r2SCAN+U+rVV10 predicts that Li2Ni4O5 [P-3m1] has an elongation of the equilibrium shape of 1, a share of the equilibrium shape on its main form of face of 61 % and a mean surface energy of the equilibrium shape of 1.16 J/m². r2SCAN+rVV10 predicts that Ba4Ti2O7(O2) [Pmma] has an elongation of the equilibrium shape of 1.04, a flatness of the equilibrium shape of 1.71, a share of the equilibrium shape on its main form of face of 49 %, a mean surface energy of the equilibrium shape of 0.83 J/m² and a formation energy of a 5 nm particle of -3.036 eV per atom. r2SCAN+rVV10 gives LiZnIn₇Te₈ [R3m] an elongation of the equilibrium shape of 1. r²SCAN gives Zr₂CN [Fd3̄m] an elongation of the equilibrium shape of 1, a flatness of the equilibrium shape of 1, a mean surface energy of the equilibrium shape of 1.62 J/m² and a formation energy of a 5 nm particle of -1.336 eV per atom. r2SCAN+D4 predicts that Bi₃S₄ [R3̄m] has an elongation of the equilibrium shape of 1, a flatness of the equilibrium shape of 2.24, a share of the equilibrium shape on its main form of face of 45 %, a mean surface energy of the equilibrium shape of 0.21 J/m², a formation energy of a 5 nm particle of -0.266 eV per atom and a sphericity of the equilibrium shape of 0.83. r²SCAN gives Hf3O3N2 [Cmcm] an elongation of the equilibrium shape of 1.11, a flatness of the equilibrium shape of 1.03, a share of the equilibrium shape on its main form of face of 42 %, a mean surface energy of the equilibrium shape of 1.26 J/m², a formation energy of a 5 nm particle of -2.812 eV per atom and a sphericity of the equilibrium shape of 0.88. r²SCAN predicts that Mn₂GaCr₃S₈ [R3̄m] (remark: with most of the surface rearranged) has an elongation of the equilibrium shape of 1, a flatness of the equilibrium shape of 1.04, a mean surface energy of the equilibrium shape of 0.79 J/m² and a formation energy of a 5 nm particle of -0.920 eV per atom. r2SCAN+rVV10 predicts that Sc2GeTe4 [C2/m] has an elongation of the equilibrium shape of 1.13, a flatness of the equilibrium shape of 1.9, a share of the equilibrium shape on its main form of face of 44 %, a mean surface energy of the equilibrium shape of 0.38 J/m², a formation energy of a 5 nm particle of -0.896 eV per atom and a sphericity of the equilibrium shape of 0.82. r²SCAN predicts that Sc₄SbSe₂ [Cmcm] has an elongation of the equilibrium shape of 1.24, a flatness of the equilibrium shape of 1.01, a share of the equilibrium shape on its main form of face of 60 %, a mean surface energy of the equilibrium shape of 0.74 J/m² and a formation energy of a 5 nm particle of -1.229 eV per atom. r²SCAN gives LiPd₃H₄ [Pm3̄m] an elongation of the equilibrium shape of 1, a flatness of the equilibrium shape of 1 and a mean surface energy of the equilibrium shape of 0.74 J/m². r²SCAN predicts that yttrium platinum borocarbide (YPt₂B₂C) [I4/mmm] has an elongation of the equilibrium shape of 1.18, a flatness of the equilibrium shape of 1, a share of the equilibrium shape on its main form of face of 89 %, a mean surface energy of the equilibrium shape of 1.30 J/m², a formation energy of a 5 nm particle of -0.555 eV per atom and a sphericity of the equilibrium shape of 0.87. r²SCAN predicts that Co₆GaB₂ [Immm] has an elongation of the equilibrium shape of 1.01, a flatness of the equilibrium shape of 1.01, a mean surface energy of the equilibrium shape of 2.15 J/m², a formation energy of a 5 nm particle of 0.067 eV per atom and a sphericity of the equilibrium shape of 0.96. r²SCAN predicts that Th₃Mn [Cmcm] has an elongation of the equilibrium shape of 1.05, a flatness of the equilibrium shape of 1.12, a mean surface energy of the equilibrium shape of 1.12 J/m², a formation energy of a 5 nm particle of 0.347 eV per atom and a sphericity of the equilibrium shape of 0.94. r2SCAN+rVV10 gives Zr3TiIn4Si6Te2 [P21/m] an elongation of the equilibrium shape of 1.06, a flatness of the equilibrium shape of 3.1, a share of the equilibrium shape on its main form of face of 59 %, a mean surface energy of the equilibrium shape of 0.70 J/m², a formation energy of a 5 nm particle of -0.412 eV per atom and a sphericity of the equilibrium shape of 0.74. r2SCAN+rVV10 gives Ag₁₃Te [P1̄] an elongation of the equilibrium shape of 1.01, a flatness of the equilibrium shape of 2.84, a share of the equilibrium shape on its main form of face of 61 %, a mean surface energy of the equilibrium shape of 0.63 J/m², a formation energy of a 5 nm particle of 0.120 eV per atom and a sphericity of the equilibrium shape of 0.74. r²SCAN gives Sr₅Rh₁₆O₃₂ [P1] an elongation of the equilibrium shape of 1.45, a flatness of the equilibrium shape of 1.05, a share of the equilibrium shape on its main form of face of 27 %, a mean surface energy of the equilibrium shape of 1.23 J/m², a formation energy of a 5 nm particle of -1.259 eV per atom and a sphericity of the equilibrium shape of 0.89. r2SCAN+rVV10 predicts that Ga2BiSb [I-42d] has an elongation of the equilibrium shape of 1.01, a flatness of the equilibrium shape of 1, a mean surface energy of the equilibrium shape of 0.62 J/m², a formation energy of a 5 nm particle of 0.047 eV per atom and a sphericity of the equilibrium shape of 0.96. r²SCAN gives Sr₃Nb₂O₇ [I4/mmm] an elongation of the equilibrium shape of 1, a flatness of the equilibrium shape of 1.15, a share of the equilibrium shape on its main form of face of 29 %, a mean surface energy of the equilibrium shape of 1.05 J/m², a formation energy of a 5 nm particle of -2.951 eV per atom and a sphericity of the equilibrium shape of 0.92. r²SCAN predicts that WRu₇ [P6̄m2] has an elongation of the equilibrium shape of 1, a flatness of the equilibrium shape of 1.03, a share of the equilibrium shape on its main form of face of 34 %, a mean surface energy of the equilibrium shape of 3.09 J/m², a formation energy of a 5 nm particle of 0.295 eV per atom and a sphericity of the equilibrium shape of 0.95. r²SCAN predicts that YNb₂C₃ [P3̄m1] has an elongation of the equilibrium shape of 1.03, a flatness of the equilibrium shape of 1, a share of the equilibrium shape on its main form of face of 100 %, a mean surface energy of the equilibrium shape of 1.24 J/m², a formation energy of a 5 nm particle of -0.434 eV per atom and a sphericity of the equilibrium shape of 0.81. r2SCAN+rVV10 gives Y9In3N2 [P-3m1] an elongation of the equilibrium shape of 1, a flatness of the equilibrium shape of 1.08, a share of the equilibrium shape on its main form of face of 35 %, a mean surface energy of the equilibrium shape of 1.27 J/m², a formation energy of a 5 nm particle of -0.695 eV per atom and a sphericity of the equilibrium shape of 0.95. r2SCAN+rVV10 gives Sr7Sn10As12 [P-1] an elongation of the equilibrium shape of 1.1, a flatness of the equilibrium shape of 1.52, a share of the equilibrium shape on its main form of face of 36 %, a mean surface energy of the equilibrium shape of 0.51 J/m², a formation energy of a 5 nm particle of -0.613 eV per atom and a sphericity of the equilibrium shape of 0.85. r²SCAN predicts that Mg₆AlO₈ [Fm3̄m] has an elongation of the equilibrium shape of 1, a flatness of the equilibrium shape of 1, a mean surface energy of the equilibrium shape of 1.05 J/m² and a formation energy of a 5 nm particle of -2.734 eV per atom. r²SCAN predicts that CsTb7Ni4Cu12Si14Sb2 [P4/mmm] has an elongation of the equilibrium shape of 1, a flatness of the equilibrium shape of 4.82, a share of the equilibrium shape on its main form of face of 71 %, a mean surface energy of the equilibrium shape of 0.63 J/m², a formation energy of a 5 nm particle of -0.525 eV per atom and a sphericity of the equilibrium shape of 0.63.